DFT results

Crystal  Symmetry  Case  Method  Remark  Net magnetic moment [μB per atom]  experimental value
TiVO$_{4}$  Cmmm  -  PBEsol  -  0.2  -
rock-salt manganese monoxide  Fm$\bar{3}$m  (001) surface plane, 13.0 Å film  vdW-DF-C09  not the ground state  2.3  -
Pt$_{2}$Ni$_{2}$Pd  Cm  -  rSCAN  -  0.6  -
CoPd$_{2}$Ni  Pmm2  (110) surface plane, 8.5 Å film  RPBE  -  0.8  -
neodymium copper oxide  I4/mmm  (100) surface plane, 3.9 Å film  PBEsol  -  0.7  -
Fe$_{3}$NiB$_{2}$  Fmm2  -  PBE  -  1.0  -
Rb$_{2}$MnHgF$_{6}$  Fm$\bar{3}$m  -  r2SCAN  -  0.3  -
NiIBr  R3m  -  LDA  -  0.6  -
nickel  -  thin film exposing the (0001) face, about 12 Å thick, with Cu for the outermost Ni  r2SCAN  -  0.5  -
Fe$_{2}$SeTe  Pmmn  (100) surface plane, 7.8 Å film  vdW-DF-cx  -  0.7  -
europium(II) selenide  Fm$\bar{3}$m  -  PBE  -  3.5  saturation moment per atom = 3.35 μB (NaCl type, 0 K, ferromagnetic state in applied field)
Heusler MnRh$_{2}$Ge  -  (110) surface plane, 6.4 Å film  PW91  -  1.1  -
CrTaO4  Cmmm  (010) surface, 13.1 Å film  PBE  -  0.5  -
TiBrCl  P4/nmm  (100) surface plane, 6.6 Å film  LDA  -  0.7  -
NiAs-type CrSb  P63/mmc  (11-20) surface, 8.0 Å film  PBEsol  -  1.5  -
Br₃ClCuMg  Cm  -  r2SCAN+rVV10  -  0.2  -
Cr5Te3S5  Cm  -  PBEsol  -  1.1  -
CoPtPd$_{4}$Ni$_{2}$  R3m  -  r2SCAN  -  0.6  -
MnFeCo$_{2}$  Immm  -  PBEsol  -  2.2  -
CoFe  Cmmm  (100) surface plane, 8.3 Å film  r2SCAN  -  2.4  -
1T-Li$_{2}$MnO$_{2}$  -  -  PBE  -  1.0  -
PdNi$_{5}$  -  thin film exposing the (100) face, about 8 Å thick ({110} on the underlying cubic axes)  r2SCAN  -  0.7  -
hexagonal FeGe  P6/mmm  (10-10) surface, 15.6 Å film  r2SCAN  -  1.0  -
PtNi$_{2}$  -  thin film exposing the (001) face, about 12 Å thick ({110} on the underlying cubic axes), with Pd for the outermost Ni  PBEsol  -  0.5  -